the second transition state in the aqueous cleavage of the Nb-N bond of NbO(OH)2-NHNbO(OH)2 (a cluster model of the oxidised surface of a nitride of Nb) by HF (3 further explicit waters, etchant at 1 mol/L, a path on which the metal first binds the new group; at this point: Nb-N breaks and H transfer) was studied in ωB97M-V/SMD//B3LYP-D4, where its Wiberg bond order (WBO) of the niobium–nitrogen bond to the leaving group equals 0.05, its charge of the central Nb in Knizia's intrinsic atomic orbital scheme equals 1.89 e and its IAO charge on the leaving N equals -0.98 e.